Compound; Symmetry; Functional; Calculated smallest direct gap [eV]
SnPdS; #29; GW (G₀W₀@r2SCAN); 0.733